Simulation summary

| formula | symmetry | system | functional | result |
|---|---|---|---|---|
| ordered Sn0.25Si0.75 | P-4m2, no. 115 | biaxially strained by +1.5% in the (001) plane, cell otherwise fixed | PET-OMat-S (machine-learned potential) | elastic strain energy 5.208 meV atom⁻¹; average in-plane stress (σxx + σyy)/2 (tensile > 0) 2.268 GPa |
| rhombohedral KNbO3 | R3m, no. 160 | [0001] axis strained by +1%, remaining dimensions unchanged | GGA-PBE | elastic strain energy 0.517 meV atom⁻¹; uniaxial stress (+ tensile, − compressive) 1.874 GPa |
| ZrPtGe | F-43m, no. 216 | biaxially strained by +2% in the (111) plane, cell otherwise fixed | MACE-MPA-0 (machine-learned potential) | elastic strain energy 17.35 meV atom⁻¹; average in-plane stress (σxx + σyy)/2 (tensile > 0) 6.632 GPa |
| HfPtSi | F-43m, no. 216 | (001) in-plane biaxial strain of +1.2% | PET-OMat-S (machine-learned potential) | elastic strain energy 4.412 meV atom⁻¹; average in-plane stress (σxx + σyy)/2 (tensile > 0) 3.034 GPa |
| zinc-blende CdTe | F-43m | +2.4% biaxial strain in the (001) plane | Stillinger-Weber (force field) | elastic strain energy 7.333 meV atom⁻¹; average in-plane stress (σxx + σyy)/2 (tensile > 0) 1.409 GPa |
| CdAs2O6 | P-31m | +0.75% uniaxial strain along [0001] | PET-OMAD-S (machine-learned potential) | elastic strain energy 0.262 meV atom⁻¹; uniaxial stress (+ tensile, − compressive) 0.983 GPa |
| NaTaN2 | R-3m | -1.6% biaxial strain in the (11-20) plane | PET-OMAD-S (machine-learned potential) | elastic strain energy 6.136 meV atom⁻¹; average in-plane stress (σxx + σyy)/2 (tensile > 0) -5.284 GPa |
| C | R-3m, no. 166 | (0001) in-plane biaxial strain of +1.2% | DFT-LDA | elastic strain energy 9.147 meV atom⁻¹; average in-plane stress (σxx + σyy)/2 (tensile > 0) 14.40 GPa |
| ScInN2 | R-3m | +5.4% shear strain between [0001] and [1-100] | optB86b-vdW | elastic strain energy 9.239 meV atom⁻¹; shear stress σs 4.527 GPa |
| ordered Ge0.75Si0.25 | P3m1, no. 156 | biaxially strained by -4.5% in the (0001) plane, cell otherwise fixed | GFN1-xTB (tight binding) | elastic strain energy 61.45 meV atom⁻¹; average in-plane stress (σxx + σyy)/2 (tensile > 0) -10.22 GPa |
| Pd | - | applied [110]–[001] shear of +1.12% | EAM (force field) | elastic strain energy 0.414 meV atom⁻¹; shear stress σs 0.797 GPa |
| Au2S | Pn-3m, no. 224 | (001) in-plane biaxial strain of -1% | MACE-MPA-0 (machine-learned potential) | elastic strain energy -0.045 meV atom⁻¹; average in-plane stress (σxx + σyy)/2 (tensile > 0) 0.025 GPa |